DFT results

Formula  Space group  System  Method  Result
tetragonal Sc5Co4Cu(101)  P4/mmm, tetragonal  12.0 Å film  HSE06 hybrid DFT  calculated bandgap 0.0 eV
monoclinic Pb3Sn2Se2Te3(100)  C2/m, monoclinic  12.7 Å film  SevenNet-0 (machine-learned potential)  surface energy per unit area 0.2 J m-2